Simulation summary

Crystal & Symmetry & System & Theory & Result \\
\hline
rubidium fluoride (RbF) & Fm$\bar{3}$m, no. 225 & (001) surface, t$_{film}$ = 8.2 Å & DFT-LDA & ionisation energy 6.1 eV \\
Bi$_{6}$Sb$_{2}$AsPO$_{8}$Cl$_{2}$ & P1, no. 1 & - & GGA-PBE & mean atomic volume 19 Å^3/atom \\